- Co3Si (space group P63/mmc): r2SCAN cell volume per atom 10 Å3/atom
- AlNiPt2Co2 (space group C2/m): r2SCAN calculated band-gap energy 0.0 eV